First-principles data

At the PET-OMat-S (machine-learned potential) level, Ba2CrO3F (P4/nmm) shows a volume of 16.3 Å³/atom. At the DFT (PBEsol) level, a free-standing 2D crystal of MnPSe$_4$ (C2/m) (2 layers) shows a density of states within about 0.2 eV of the Fermi level of 0.242 states/eV per atom, a spin polarisation near the Fermi level of -3.63 % and a largest spin moment on one atom of 2.593 μB. At the DFT (r2SCAN) level, ordered Zr$_{2.5}$Ti$_{0.5}$O$_4$ (Cmmm) shows a formation energy of -3.06 eV/atom. At the DFT (r2SCAN) level, Pb$_{\mathrm{Mn}}$ in orthorhombic lutetium manganite (25% Pb) shows a net spin moment of the cell of 11 μB and a largest spin moment on one atom of 3.332 μB. At the SG4 level, Au$_{\mathrm{Hg}}$ (site 2 of 2) in BeHg$_3$Te$_4$ (Amm2) (1 in 12) shows a substitution energy of 0.52 eV. At the DFT (r2SCAN) level, Ag$_7$In$_2$Sn (Cm) (remark: doubtful) shows an energy of mixing from Ag7Sn3 and Ag7In3 in the C2/m structure of -1.272 meV/atom. At the DFT (PBEsol) level, C substituting for N (next to 3 Hf, 1 Sc and 2 Zr) in ScHf2ZrN4 (P2/m) (1 in 16) shows a substitution energy of 1.76 eV. According to DFT (r2SCAN), Ti$_2$VSi$_6$ (C222) has a volume of 13.5 Å³/atom. At the DFT (r2SCAN) level, TaMoRh$_8$ (Cmmm) shows a density of states within about 0.4 eV of the Fermi level of 1.075 states/eV per atom, a shear modulus (Hill average) of 136.5 GPa, a Young's modulus (Hill average) of 350.4 GPa, an energy of mixing from MoRh4 and TaRh4 in the I4/mmm structure of -13.55 meV/atom, a Poisson's ratio (Hill average) of 0.283 and a longitudinal speed of sound in a polycrystal of 5.941 km/s. According to hybrid DFT (HSE06), K$_{\mathrm{i}}^{0}$ in KGaCr$_2$O$_8$ (C2/m) (36-atom cell) has a calculated widest gap near the Fermi level of 2.414 eV, a calculated gap between filled and empty levels of 0.647 eV and a net spin moment of the cell of 1 μB. According to DFT (r2SCAN), Hf2S (P63/mmc) has a calculated band gap of 0.00 eV. According to hybrid DFT (HSE06), CaMn$_2$NAs (Cmcm) has a calculated widest gap near the Fermi level of 1.467 eV, a calculated gap between filled and empty levels of 1.467 eV and a largest spin moment on one atom of 3.613 μB. At the DFT (PBEsol) level, Ir substituting for Co in LaCo (P63/mmc) (1 in 16) shows a density of states within about 0.4 eV of the Fermi level of 0.825 states/eV per atom, a spin polarisation near the Fermi level of -6.37 % and a largest spin moment on one atom of 0.804 μB. According to hybrid DFT (HSE06), Ag$_2$HgGeSeTe$_3$(010) surface (Cm) (8.9 Å film) has an electron affinity of 4.16 eV. According to HSEsol, ordered Hg$_{0.75}$Zn$_{0.25}$Te (Pc) has a calculated band gap of 0.26 eV. At the hybrid DFT (HSE06) level, V$_{\mathrm{Zn}}^{0}$ in chalcopyrite ZnGeSb$_2$ (32-atom cell) shows a calculated widest gap near the Fermi level of 0.436 eV and a calculated gap between filled and empty levels of 0.000 eV. According to DFT (r2SCAN), TiNiGeSi (Pmn2$_1$) has a lattice constant a of 3.824 Å, a lattice constant b of 5.639 Å, a lattice constant c of 5.050 Å, a density of 6.322 g/cm³, a mean distance to the nearest neighbour of 2.415 Å and a shortest distance between two atoms of 2.328 Å. At the hybrid DFT (HSE06) level, ordered In$_{1.5}$Ga$_{0.5}$O$_3$ (R-3) shows a calculated widest gap near the Fermi level of 3.033 eV and a calculated gap between filled and empty levels of 3.033 eV. According to HISS, yttrium fluoroselenide(11-20) surface (P6$_3$/mmc) (5.9 Å film) has an electron affinity of 3.22 eV. At the vdW-DF-cx level, NaAg$_4$Cl$_5$(100) surface (I4/mmm) (5.8 Å film) (remark: doubtful: it includes the strain energy of another functional's geometry) shows a surface energy of 0.57 J/m2. At the DFT (r2SCAN) level, N$_{\mathrm{C}}$ (next to 6 Hf) in Hf$_2$Ti$_3$Al$_2$C$_3$ (R3m) (1 in 12) shows a lattice constant a of 3.157 Å, a lattice constant c of 49.34 Å, a mean distance from the doped site to its 6 nearest neighbours of 2.239 Å and a change in volume per atom of -0.574 %. According to OFR2, Na$_2$CaMgBr$_6$ (R3) has a calculated band gap of 4.48 eV. According to DFT (PBEsol), the (001) surface of monoclinic AlNbO4 (C2/m) (18.5 Å film) has a surface energy of 0.84 J/m2. At the DFT (r2SCAN) level, Ru$_2$PN$_3$ (Pm) shows a density of states within about 0.4 eV of the Fermi level of 0.371 states/eV per atom. At the GAM level, Ba$_2$CaNBi (P4/mmm) shows a volume of 33.0 Å³/atom. According to DFT (r2SCAN), MoPd$_3$(11-20) surface (R-3m) (11.0 Å film) has a surface energy of 1.93 J/m2. At the HSE06+D3 level, Sb$_2$SeTe$_2$ (C2/m) shows a mean spacing of the layers of 10.11 Å. At the WC level, AlGeO$_3$ (P-31m) shows a calculated smallest direct gap of 3.332 eV. At the DFT (PBEsol) level, HfZrTa4Al2C8 (P1) shows a density of states within about 0.4 eV of the Fermi level of 0.190 states/eV per atom and an energy of mixing from HfTa2AlC4 and ZrTa2AlC4 in the P1 structure of 0.181 meV/atom. At the DFT (PBEsol) level, the (110) surface of VMn2Zn (P4/mmm) (4.1 Å film) (remark: doubtful) shows a density of states within about 0.2 eV of the Fermi level of 1.066 states/eV per atom, a spin polarisation near the Fermi level of -40.02 % and a largest spin moment on one atom of 2.369 μB. According to DFT (r2SCAN), BaAg$_2$Sn$_2$ (I4/mmm) has a density of states within about 0.4 eV of the Fermi level of 0.373 states/eV per atom. At the MACE-MPA-0 (machine-learned potential) level, the (110) surface of Fe5AlSi4 (P4/mmm) (7.8 Å film) shows a surface energy of 1.77 J/m2.